Simulation summary

[DFT-r2SCAN] NbMo3C2N2 (P-6m2), neutral V_Mo (next to 6 C), supercell of 32 atoms: density of states N(E) averaged over approximately E_F ± 0.4 eV = 0.342 states/eV per atom
[r2SCAN+D3(BJ)] TiTaW4 (Cmmm), Ti-site vanadium, 1 in every 6 substituted: density of states N(E) averaged over approximately E_F ± 0.4 eV = 0.656 states/eV per atom
[DFT (LDA)] TaPt2Se6 (P-3m1): density of states N(E) averaged over approximately E_F ± 0.4 eV = 0.293 states/eV per atom
[DFT-PBEsol] PuH3 (P63/mmc), La_Pu, 1 in every 6 substituted: density of states N(E) averaged over approximately E_F ± 0.4 eV = 1.100 states/eV per atom, spin polarization near the Fermi level = 96.46 %, net spin magnetisation per cell = 24.77 μ_B, maximum local spin moment = 3.988 μ_B
[r2SCAN-L] Sn3Ge3Si2 (R3m): density of states N(E) averaged over approximately E_F ± 0.4 eV = 0.143 states/eV per atom
[TM] Pd13Ag3 (Amm2), neutral V_Pd (site 3 of 7), supercell of 32 atoms: density of states N(E) averaged over approximately E_F ± 0.4 eV = 1.386 states/eV per atom
[rev-vdW-DF2] famatinite-type Cu3AsSe4, Ag_Cu (site 2 of 2), 1 in every 12 substituted: density of states N(E) averaged over approximately E_F ± 0.4 eV = 0.409 states/eV per atom
[DFT (LDA)] NpP (Fm-3m): density of states N(E) averaged over approximately E_F ± 0.4 eV = 3.056 states/eV per atom, spin polarization near the Fermi level = 78.80 %, maximum local spin moment = 3.214 μ_B [experimental value: ordered moment 2.3 μB (NaCl type, for Np, larger of two moments in 3+3- structure)]
[DFT-HSE06] trigonal BaSi2 (P-3m1), neutral Ni_i, supercell of 54 atoms: density of states N(E) averaged over approximately E_F ± 0.4 eV = 0.222 states/eV per atom
[r2SCAN+SOC] TiPtSi (P63mc): density of states N(E) averaged over approximately E_F ± 0.4 eV = 0.396 states/eV per atom
[HISS] Sc6S5 (C2/m): density of states N(E) averaged over approximately E_F ± 0.4 eV = 0.400 states/eV per atom
[DFT (LDA)] Zr2O (P-31m) (remark: doubtful: the average over energy may be far from the value at the Fermi level itself, and can even change the other way): density of states N(E) averaged over approximately E_F ± 0.4 eV = 0.545 states/eV per atom
[DFT-HSE06] LaPtNiAl (R3m), Ga_Al, 1 in every 8 substituted: density of states N(E) averaged over approximately E_F ± 0.4 eV = 0.467 states/eV per atom
[SCAN] Ti5Rh3 (P63/mcm), Zr substituting for Ti (8-fold site), 1 in 20: density of states N(E) averaged over approximately E_F ± 0.4 eV = 1.048 states/eV per atom
[N12] Sc4BBi2 (I4/mmm): density of states N(E) averaged over approximately E_F ± 0.4 eV = 0.632 states/eV per atom
[DFT-PBEsol] NiCu5Al2 (Fddd), Hg_Al, 1 in every 8 substituted: density of states N(E) averaged over approximately E_F ± 0.4 eV = 0.378 states/eV per atom